monoclinic HfBaSb2O8 in C2/m, under biaxial strain of +1.5% in the (001) plane by DFT (PBEsol) → atomic volume 17.2 Å3/atom
trigonal Pb3Cl2Br4 in P-3m1 by DFT (LDA) → calculated minimum direct band gap 2.478 eV
orthorhombic AuAg12Sb3 in Fmm2 by DFT (PBEsol) (remark: doubtful: the average over energy may be far from the value at the Fermi level itself, and can even change the other way) → density of states N(E) averaged over approximately EF ± 0.4 eV 0.253 states/eV per atom
tetragonal Mn2NdBaO6 in P4/mmm by PBEsol+DMFT → largest local d moment surviving at long times in the paramagnet 3.375 μB, largest unscreened (instantaneous) d-shell local moment 3.556 μB
NaCrTe2 in P-3m1 by DFT (r2SCAN) → atomic volume 26.4 Å3/atom
TlCuO2 in P63/mmc, +1.5% biaxial strain in the (0001) plane by DFT (PBEsol) (remark: doubtful: the average over energy may be far from the value at the Fermi level itself, and can even change the other way) → density of states N(E) averaged over approximately EF ± 0.2 eV 0.685 states/eV per atom
trigonal FeLuKCl6 in P312 by CAM-B3LYP → largest on-site spin moment 3.653 μB
orthorhombic BiAu in Pmma by SCAN+rVV10 → calculated bandgap energy 0.00 eV
triclinic BiIrSr2O6 in P-1 by DFT (PBEsol) (remark: not the ground state) → calculated bandgap energy 0.00 eV
orthorhombic SnBa2Sb2 in Immm by DFT (PBEsol) → atomic volume 34.6 Å3/atom
Ca2Nb2O7 in P21 by r2SCANh → calculated bandgap energy 4.41 eV [lab value: Ca2Nb2O7 (phase not stated): band gap 4.3 eV (powder)]
rhombohedral ordered PbS0.2Se0.2Te0.6 in R3m by hybrid DFT (HSE06) → calculated minimum direct band gap 1.591 eV